DFT results

Co3 cluster adsorbed on the clean (-111) surface of monoclinic ZrO2 (unreacted with the surface) was studied in rev-vdW-DF2 (remark: the same calculation in r2SCAN+rVV10 missed its lab check), where its energy of the heaped or upright form less the flat-lying form equals 0.20 eV.

a supported Co_2 cluster on bare α-MoO3(010) (unreacted with the surface) was studied in HSE06+D3(BJ)//r2SCAN+rVV10 (remark: the same calculation in r2SCAN+rVV10 missed its lab check; may include a change of the surface itself; an atom lies within the surface; the flat form isn't level), where its energy of the heaped or upright form less the flat-lying form equals -0.12 eV.